First-principles data

With r²SCAN, we obtain for clerite (MnSb2S4) a heat of formation of -0.53 eV/atom.
Calculations on Sr3Ag2Ga4 [C2/m] with r²SCAN yield a heat of formation of -0.45 eV/atom.
With r²SCAN, we obtain for Ba2Cu3O2Se2 [I4/mmm] a heat of formation of -1.45 eV/atom.
Calculations on Mg14CoSn [P-6m2] with r²SCAN yield a heat of formation of 0.04 eV/atom.
With r²SCAN, we obtain for Rh3Pt5 [P4/mmm] a heat of formation of -0.03 eV/atom.
Calculations on Cs3Ta2S11 [P21/c] with r2SCAN+rVV10 yield a heat of formation of -1.05 eV/atom.
Calculations on NaCe5S8 [I-4] with r²SCAN yield a heat of formation of -2.33 eV/atom.
With r²SCAN, we obtain for La3Zn4Sn4 [Immm] a heat of formation of -0.60 eV/atom.